1. PbGe2Br6 in C2/m, monoclinic: DFT-PBEsol (remark: doubtful: it relaxed to a cell whose proportions differ from the given one's by over 8%) E_form -0.77 eV per atom